First-principles data

Task: estimate the r2SCAN+rVV10 result for the reaction MoCl5 → MoCl4* + Cl* on bare Cu(110) (1.08 nm² cell) (remark: the saddle may be that of another motion).
Answer: Bader charge of the reacting Mo atom at the transition state 1.36 e and Bader charge of the reacting Cl atom at the transition state -0.55 e